Within DFT-HSE06, oxygen vacancy in amorphous In–Sn–O (In:Sn = 5:1) (3-site average, 3 In + 1 Sn around O) (remark: a learned potential made the glass; not checked against measurements; the RPA puts such levels lower in energy; some of its traps are shallow in r2SCAN, and may ionise in a larger cell; leaves out sites that trap nothing; at some sites another trap is over 1 eV lower) is found to have an energy separation EC − ET for the +2/0 transition, each charge state having made any downhill hop of -1.28 eV.

interstitial O in amorphous In-Ga-Zn oxide (In:Ga:Zn = 3:2:1) (at a site where it rests at charge 0 as a peroxide ion, with O bonded to Ga at 1.88 Å, In at 2.26 Å, and O bonded to In at 2.10 Å, In at 2.24 Å) was studied in HSE06 (relaxed in HSE06) (remark: a learned potential made the glass; not checked against measurements, and a related check on crystals missed; one site in one model), where its E_CBM - E(0/−1) equals 0.32 eV, its E_CBM - E(−1/−2) equals 1.48 eV, its E(0/−2) - E_VBM equals 1.58 eV, its E(0/−1) - E_VBM equals 2.16 eV and its E(−1/−2) - E_VBM equals 1.01 eV.